crystal & space group & system & theory & remark & result \\
\hline
NH$_4$⁺-assisted Ge–Si cleavage by aqueous HF$_2$⁻ in the GeH$_3$-SiH$_3$ model of SiGe & - & reactants plus 3 explicit H2O, preformed etchant complex conc. 1 M, direct non-adduct route & ωB97M-V/C-PCM//B3LYP-D4 & this method missed its lab check & Gibbs energy of the reactant complex relative to the separated reactants (25 °C) 41.4 kJ/mol; Gibbs energy of the transition state relative to the separated reactants (Ge-F forms, Ge-Si breaks and H transfer, 25 °C) 170.5 kJ/mol; Gibbs energy of the product complex relative to the separated reactants (25 °C) 15.6 kJ/mol \\
α-cristobalite SiO$_2$(101) surface with 4.9 single silanol groups per nm² & - & band of the O-H stretch of weakly hydrogen-bonded OH bonded to Si (one mode per cell) at the reacting site after the step Hf-O-H* + SiMe3(NMe2) → Hf-O-SiMe3* + HNMe2 (earlier: HfCl4 binds at O-H and loses Cl as HCl, then H2O replaces the grafted group's Cl with OH, releasing HCl (three times)), 1.6 nm² supercell & DFT-PBEsol & such values missed their lab check in r2SCAN+rVV10; another conformer than in r2SCAN+rVV10; the product may have lower forms & harmonic wavenumber 3475 cm-1 \\
a-In-Ga-O (cation ratio In:Ga = 1:5) & - & O atom (neighbours Ga at 1.86 Å (which has 4 O), Ga at 1.92 Å (5 O), In at 2.03 Å (5 O); 2.39 Å from the defect) at interstitial H (charge -1; as H on metal; nearest metals Ga at 1.6 Å, Ga at 2.1 Å, In at 2.9 Å, Ga at 3.0 Å and Ga at 3.0 Å) & HSE06 ΔSCF on r2SCAN geometries & not checked against measurements; a learned potential made the glass; usually not the lowest form at this charge; without the cell's charged background, about 0.2 eV higher per unit of positive charge & core-level O 1s binding-energy shift (relative to its element's mean in the defect-free film) -0.45 eV \\
wurtzite AlN & - & Ti$_{Al}$-O$_{N}$, lowest-energy configuration for each charge state & DFT-HSE06 & not checked against measurements & relaxation volume (charge -1, Fermi level at the valence band top) 7.4 Å³; relaxation volume (charge -1, Fermi level at the conduction band bottom) 0.4 Å³; slope of the formation energy with tensile biaxial strain in the (001) plane (charge -1, Fermi level at the valence band top) -308 meV/%; slope of the formation energy with tensile strain under uniaxial stress along [100] (charge -1, Fermi level at the valence band top, minimum over orientations) -112 meV/%; slope of the formation energy with tensile strain under uniaxial stress along [100] (charge -1, Fermi level at the valence band top, maximum over orientations) -105 meV/% \\
cubic ZrC & #225 & under [110] uniaxial tensile stress & DFT-r2SCAN & past the first instability in r2SCAN & true tensile stress (at 15% tensile strain) 42.7 GPa; true tensile stress (at 17.5% tensile strain) 46.4 GPa; true tensile stress (at 20% tensile strain) 49.3 GPa; true tensile stress (at 22.5% tensile strain) 51.5 GPa; true tensile stress (at 25% tensile strain) 53.0 GPa; true tensile stress (at 27.5% tensile strain) 53.9 GPa \\
reaction 1/2 [Al(N(CH3)2)3]2(g) + Ni(CH2CHCH2)2(g) → NiAl(s) + 3 CH3NCH2(g) + 2 C2H2(g) + 3/2 H2(g) + 2 CH3(g) & - & - & rev-vdW-DF2 & this method missed its lab check, putting depositions too far uphill & electronic reaction energy 10.59 eV; reaction free energy with each gas at 1 bar (200 °C) 4.33 eV; reaction free energy with each gas at 1 bar (300 °C) 3.22 eV; reaction free energy with each gas at 1 bar (400 °C) 2.10 eV \\
Si$_{42}$C$_{10}$O$_{64}$ model of amorphous silicon oxycarbide containing 9 at.% carbon and no hydrogen & - & reaction Si-C + CH3OH → Si-OCH3 + H-C of one molecule with one Si-C bond, on average for 3 bonds taken as representative & rev-vdW-DF2 on r2SCAN+rVV10 geometries & barely checked against measurements; the glass is a bond-switching model; probably about 0.2 eV too low, to judge by coupled cluster on molecules; at some sites it includes the molecule's move from another atom, where it may react more easily & activation barrier (from the molecule's lowest state beside the bond) 3.44 eV \\
reaction Al(acac)Cl* → Al(acac)* + Cl* on RuAl(110) & - & acac: acetylacetonate & non-spin-polarized r2SCAN+rVV10//rev-vdW-DF2 & the same calculation in rev-vdW-DF2 missed its lab check; these minima needn't be the lowest & forward barrier from the local minimum just before the transition state 0.225 eV; reverse barrier from the local minimum just after the transition state 0.110 eV \\
sulfur adatom on tungsten (211) & - & - & RPBE & not checked against measurements & adsorption energy from the free atom (negative if bound) -5.616 eV \\
InSb (space group F-43m) doped with 2.3×10²⁰ cm⁻³ Se occupying 1.56% of the Sb sublattice & - & regular array of uncharged dopant atoms, r2SCAN+rVV10-optimized cell of the undoped host, spin-orbit effects omitted & DFT-r2SCAN & the same calculation in HSE06 missed its lab check & calculated change in the band gap (undoped host with as many electrons in jellium) -0.001 eV \\
amorphous mixed oxide of indium, gallium and zinc in the atomic proportions 1:2:1 & - & Ga atom (with a share of the trapped electrons; neighbours O at 1.93, 1.94, 1.97 and 2.06 Å; nearest metal In at 2.72 Å; 1.79 Å from the defect) at an O vacancy with one H 3.3 Å away (charge -1; as H on metal; the missing O was bonded to 2 Ga and 1 Zn; the metals nearest to the vacant site are In at 1.5 Å, Ga at 1.8 Å, Zn at 2.1 Å, In at 3.2 Å and Ga at 3.3 Å) & r2SCAN ΔSCF & not checked against measurements; a learned potential made the glass; metals trap two of the electrons, and in HSE06 such forms are almost never as stable as charge +1; without the cell's charged background, about 0.2 eV higher per unit of positive charge & core-level Ga 2p binding-energy shift (relative to its element's mean in the defect-free film) -0.58 eV \\
otherwise clean GaP(001)-2×4 with mixed dimers & - & reaction AsH2C(CH3)3(g) + Cl* → AsHC(CH3)3* + HCl(g) (exchange with a surface group; the molecule's H atom bonds to the surface group's Cl atom, and the rest of the molecule stays on the surface) at a surface Ga atom, a neighbouring P bears H, 2.36 nm² cell & r2SCAN+rVV10 & so low a frequency is only rough & lower bound on the transition state's imaginary frequency 183 cm-1 \\
clean Ir(111) surface & - & band of the antisymmetric deformation of CH3 bonded to N (the lower in wavenumber of 2 such; one mode per cell) at the reacting site after the step SiMe3* → SiMe2* + Me* (earlier: SiMe3(NMe2) dissociates at its bond to NMe2), 1.0 nm² supercell & r2SCAN+rVV10 & not checked against measurements; the product may have lower forms & infrared intensity (per cell, field normal to the surface) 0.0 km/mol \\
amorphous In-Ga-Zn oxide (In:Ga:Zn = 1:1:4) & - & Zn atom (bonded to 4 O; 3.89 Å from the defect) at an O vacancy (charge +2; the missing O was bonded to 4 Zn; nearest metals Zn at 1.9 Å, Zn at 2.0 Å, Zn at 2.2 Å, Zn at 2.5 Å and Zn at 3.4 Å) & DFT-r2SCAN & such values missed their lab check; a learned potential made the glass; includes a lasting rearrangement of the glass & quadrupole coupling C_Q of ⁶⁷Zn 11.6 MHz; field-gradient asymmetry η 0.73 \\
hexagonal WC & #187 & vacancy-assisted Bi migration, replacing carbon, with a carbon-site vacancy as its partner & optB86b-vdW on r2SCAN geometries & the same calculation in r2SCAN missed its lab check & activation energy of diffusion at a fixed vacancy concentration 3.72 eV \\
theta-Al2O3 & C2/m & F on O's site next to Hf on Al's site, charge -1, spin 1/2, on the O site with 3 Al at a mean 1.83 Å and the Al site with 6 O at a mean 1.93 Å, about C1 symmetry, nucleus: F with 2 Al at 1.88 to 1.93 Å and 1 Hf at 2.20 Å, part of the defect, 2.2 Å from the atom with the most spin & PBEsol on HSE06 geometries & in a test radical the isotropic part was over 25% off the all-electron value & isotropic ¹⁹F hyperfine coupling a 17.1 MHz; axial ¹⁹F hyperfine coupling b (A∥ = a + 2b) 36.8 MHz \\